Compound, Symmetry, System, Method, Remark, Result
gaseous Ni(dmap)2, -, dmap: 1-dimethylamino-2-propoxide, r²SCAN-D4//PBE0-D3(BJ), a ground state's spin is unsure, energy of the triplet relative to the singlet 21.7 kJ/mol
amorphous indium-zinc oxide (1:3 In:Zn), -, "Zn atom (bonded to 4 O; 3.08 Å from the defect) at an O vacancy (charge 0; the missing O was bonded to 1 In and 3 Zn; nearest metals Zn at 1.4 Å, Zn at 1.8 Å, In at 2.0 Å, Zn at 2.5 Å and Zn at 3.1 Å)", HSE06 on r²SCAN geometries, such values missed their lab check; a learned potential made the glass; the structure isn't a minimum in HSE06, ⁶⁷Zn quadrupole coupling constant (C_Q) 14.3 MHz
surface reaction SiIOC(CH3)(CHC(CH3)(O))(ads) → SiOC(CH3)(CHC(CH3)(O))(ads) + I(ads) on CsCl-type RuSi(110) with Ru/Si termination, -, -, optB88-vdW//rev-vdW-DF2, not checked against measurements, ΔE of reaction with adsorbates at infinite separation 0.02 eV
non-crystalline Al2O3 with 7.2 surface OH groups per square nanometer, -, "reaction O-H* + MoO2Cl2 → O-MoO2Cl* + HCl at a full inhibitor layer of iodoethane (bound by EtI + H* → C2H5* + HI; 4.5 per nm²), A = 1.11 nm² per cell", r²SCAN+rVV10, not checked against measurements; one patch of a glass that a learned potential made; the separated products may be too high; the slab has a lower form, reaction energy from the separated reactants to the separated products -0.45 eV
"monoclinic Hf0.5Zr0.5O2, space group P21/c, doped with aluminum (12.5% of cation sites) and containing 3.12% compensating oxygen vacancies", -, "coherent with the (111) plane of the polar phase at -2% biaxial strain, in its own most stable orientation, one SQS supercell (Hf14Zr14Al4O62)", r²SCAN+rVV10, not checked against measurements; the monoclinic phase is strongly distorted, "tr(ε^S)/3 (static, relative) 20.9; static relative permittivity perpendicular to the film, strain fixed, long axis ~55° and twofold axis ~55° from the normal, normal in its acute angle 19.3; orientationally averaged ε∞ 4.52; ε_min^S (static, smallest principal value) 15.5; intermediate principal low-frequency dielectric constant at constant strain, ionic plus electronic 21.4; largest principal static dielectric constant at fixed strain 25.6"
zinc-blende GaP, F-43m, "Al migration by the interstitial mechanism, path: the lowest for long-range travel, charge +3", PBEsol, not checked against measurements, "Em 1.07 eV; migration volume (positive if pressure raises the barrier) 1.3 Å^3; dE_m/dε for in-plane biaxial strain, (001) plane (ε > 0 in tension) -7 meV/%; min. dE_m/dε over orientations (uniaxial stress ∥ [110], tensile ε > 0) -11 meV/%; maximum strain derivative of the migration barrier over orientations, uniaxial stress along [110] (tensile strain positive) 4 meV/%"
MgO, Fm-3m, "in tension along [111], other stresses relaxed", r2SCAN, -, Mg-O bond length (most elongated bond of this type) under a tensile strain of 0% 2.098 Å; Mg-O bond length (most elongated bond of this type) under a tensile strain of 1% 2.103 Å; Mg-O bond length (most elongated bond of this type) under a tensile strain of 2.5% 2.111 Å; Mg-O bond length (most elongated bond of this type) under a tensile strain of 5% 2.126 Å; Mg-O bond length (most elongated bond of this type) under a tensile strain of 7.5% 2.142 Å; Mg-O bond length (most elongated bond of this type) under a tensile strain of 10% 2.160 Å
gaseous Zr(OH)3, -, name: trihydroxozirconium, CCSD(T)//ωB97X-D3(BJ), not checked against measurements, ionisation energy (vertical) 6.56 eV; adiabatic ionization energy 6.40 eV; vertical electron affinity 0.29 eV; AEA 0.38 eV; anion vertical detachment energy 0.89 eV
AlH3* dissociation to AlH2* + H* at the (111) surface of copper, -, -, RPBE//rev-vdW-DF2, this method puts whole depositions too far uphill, ΔE of reaction with adsorbates at infinite separation -0.07 eV
the gas-phase dissociation MgCl(NEt2)⁺ → MgCl⁺ + NEt2, -, -, ωB97M-V//ωB97X-D3(BJ), not checked against measurements, reaction energy for dissociation at 0 K 3.28 eV
hexagonal gallium nitride, -, "P_N–P_N center, charge +2, atom: P with 4 Ga at 2.26 to 2.53 Å and 1 P at 2.33 Å, part of the defect", PBEsol ΔSCF on r²SCAN geometries, "such values missed their lab check, which had only other elements", P 2p binding energy minus that of phosphorus substituting for gallium in charge state +2 -3.74 eV
splitting of the Ge–H bond in GeH(GeH3)2–H (a cluster mimicking Ge) by molecular water under aqueous conditions, -, "direct pathway with no adduct intermediate, in pure water, 4 extra water molecules treated explicitly", ωB97M-V/SMD//B3LYP-D4, this method missed its lab check; ωB97M-V's barriers for Ge and SiGe are far above those from measured etch rates, Gibbs free energy barrier at 25 °C (largest rise from the reactants or any preceding minimum) 189.9 kJ mol⁻¹; log10 of the per-bond transition state theory rate in s⁻¹ at 25 °C in pure H2O -20.5
amorphous indium gallium oxide (In:Ga = 2:1 in atomic ratio) with interstitial hydrogen, -, "mean over samples, Fermi level at the conduction band minimum, against ½H2", HSE06, "a learned potential made the glass; the activation energy is too high, to judge by measurements", "combined formation (lowest) and long-range migration energy, E_f + Eb, in the +1 charge state 0.08 eV"
C (carbon), Fd-3m, F_i center, HSE06, a lower state may be missing; not converged with the cell's size; this method missed its lab check on levels, PL band width W(300 K) for hole capture by the -1 state 0.45 eV
wurtzite-structure Al0.75Sc0.25N with 33.3% of its cation sites occupied by Ga, -, "zero external stress, random alloy modelled by one Al20Ga16Sc12N48 SQS", r2SCAN, -, lattice constant a 3.242 Å; c-axis length 5.110 Å
2H-aluminum nitride, -, "H_N center, charge state -2, H relaxed off-center, resembling an interstitial–vacancy pair", r2SCAN, its structure depends on the supercell's size, off-centre shift of hydrogen relative to the lattice site 1.33 Å